Computed values

| crystal | symmetry | system | theory | remark | result |
|---|---|---|---|---|---|
| AlGaIn2Sb4 | P-4m2, no. 115 | - | r²SCAN+rVV10 | - | calculated band gap 0.4 eV |
| ScPdCu3Ni | R3m | - | PBEsol | - | energy of formation -0.4 eV/atom |
| BaTeSe2 | P4mm, no. 99 | biaxial ε∥ = -2%, (001) plane | BEEF-vdW | - | calculated band gap 0.0 eV |
| CoAsS | Pmn21 | +1.2% shear strain between [010] and [001] | r²SCAN | doubtful: the gap is so narrow that the bands may be crossed or inverted | calculated smallest direct gap 1.065 eV |